With DFT-PBEsol, we obtain for Ru2LaAs2 (I4/mmm, No. 139) an elastic stiffness c33 of 102.9 GPa, an elastic stiffness c44 of 64.03 GPa, a ν_H of 0.272, a longitudinal sound velocity v_l (polycrystalline) of 4.729 km/s, a transverse acoustic velocity v_T in polycrystalline form of 2.645 km/s and a Debye temperature from elastic wave velocities of 332.5 K. With DFT-HSE06, we obtain for Ir5Sr (P6/mmm, No. 191) a lowest zone-centre optic mode frequency (negative when imaginary) of -90.41 cm^-1. With PET-OMat-S (machine-learned potential), we obtain for TiIrRhCd (F-43m) a bulk modulus of 187 GPa. Calculations on CuNiSr2 (Amm2, No. 38) with MACE-MPA-0 (machine-learned potential) yield a ΔH_f of -0.05 eV atom⁻¹. With PBEsol+D3, we obtain for GaAgRbF5 (Pmmm, No. 47) (remark: doubtful) a directionally averaged hole effective mass (harmonic mean) of 6.619 mₑ. With PET-MAD-S 1.6 (machine-learned potential), we obtain for ordered Mg0.2Hg0.2Zn0.6Se (R3m, No. 160) a Hill-averaged shear modulus G_H of 22.51 GPa, a Young's modulus (Voigt–Reuss–Hill average) of 59.26 GPa, an elastic stiffness c11 of 86.63 GPa, an elastic stiffness c12 of 37.14 GPa, an elastic stiffness c13 of 33.55 GPa and an elastic stiffness c33 of 103.4 GPa. Calculations on Zr3Ti3Al2Si (P-62m) with PET-OMAD-S (machine-learned potential) yield a lowest zone-centre optic mode frequency (negative when imaginary) of 136.3 cm^-1. With PET-OMat-S (machine-learned potential), we obtain for Cu3NiSc4 (P4/mmm, No. 123) an elastic stiffness c44 of 47.50 GPa, a ν_H of 0.327, a longitudinal sound velocity v_l (polycrystalline) of 5.122 km/s, a transverse acoustic velocity v_T in polycrystalline form of 2.598 km/s and a Debye temperature from elastic wave velocities of 338.4 K. With HSE12+SOC, we obtain for BiCdCa (I4/mmm, No. 139) a calculated band gap of 0.00 eV. With AM05+U, we obtain for rhombohedral perovskite CuLaO3 (-1.5% biaxial strain in the (10-10) plane) a calculated band gap of 0.00 eV. Calculations on Zn7Ta (Fm-3m, No. 225) with rSCAN yield a density of states within about 0.2 eV of the Fermi energy of 0.257 states/eV per atom. Calculations on SnGe (F-43m) (-0.75% biaxial strain in the (110) plane) with DFT-r2SCAN yield a volume per atom of 28.4 Å³/atom. With SevenNet-l3i5 (machine-learned potential), we obtain for Pd3Mg2Sb (C2/m, No. 12) a volume per atom of 17.1 Å³/atom. With DFT-r2SCAN, we obtain for MoB2 (molybdenum diboride) (P63/mmc, No. 194) a lowest zone-centre optic mode frequency (negative when imaginary) of 120.0 cm^-1. With DFT-r2SCAN, we obtain for Bi2RaO6 (P-31m, No. 162) (remark: without LO-TO splitting) a highest optical phonon frequency at Γ of 572 cm^-1. With DFT-PBEsol, we obtain for Rh3Cu (I4/mmm, No. 139) a density of states within about 0.2 eV of the Fermi energy of 1.173 states/eV per atom, a mean Fermi velocity ⟨v_F⟩ of 3.152 10⁵ m/s, a Hill-averaged shear modulus G_H of 119.5 GPa, a Young's modulus (Voigt–Reuss–Hill average) of 311.0 GPa, an elastic stiffness c11 of 368.0 GPa and an elastic stiffness c12 of 213.5 GPa. With RPA@r2SCAN, we obtain for KTlS (P3m1) a ΔH_f of -0.87 eV atom⁻¹. With HSE06+D3(BJ), we obtain for TiSTe (R-3m, No. 166) a ΔH_f of -1.21 eV atom⁻¹. Calculations on InAgI4 (I-4, No. 82) (at 3 GPa) with DFT-PBEsol yield a volume per atom of 33.4 Å³/atom. Calculations on Ca5SrP3At3 (Cm, No. 8) with DFT-r2SCAN yield a calculated density of 4.400 g/cc, an average nearest-neighbour interatomic distance of 3.015 Å, an a of 7.575 Å, a b of 13.12 Å, a c of 8.082 Å and a conventional unit cell angle β of 108.2 deg. With AM05, we obtain for RhLiNa2H6 (P-3m1, No. 164) an elastic stiffness c13 of -2.34 GPa, an elastic stiffness c33 of 63.41 GPa, an elastic stiffness c44 of 6.32 GPa, a ν_H of 0.203, a longitudinal sound velocity v_l (polycrystalline) of 4.054 km/s and a transverse acoustic velocity v_T in polycrystalline form of 2.474 km/s. Calculations on Cd2SnO4 (cadmium stannate) (Pbam, No. 55) (+0.75% uniaxial strain along [001]) with DFT-r2SCAN yield a maximum distance from O to its first-shell neighbors of 2.444 Å and an average transverse strain of -0.230 %. With DFT-r2SCAN, we obtain for AlBa2AsO6 (Fm-3m, No. 225) a lowest zone-centre optic mode frequency (negative when imaginary) of 155.0 cm^-1 and a n_e − n_o of 0.000. Calculations on AuMoTi2 (Ama2, No. 40) with PET-OMAD-S (machine-learned potential) yield a volume per atom of 15.7 Å³/atom.